Simulation summary

At the r²SCAN+SOC level, a neutral Sn vacancy (next to 1 Ag and 6 Au) in Au5Ag3In6Sn2 (Pmm2) (32-atom cell, from the pure elements) (remark: doubtful) shows a formation energy E_f of 0.88 eV.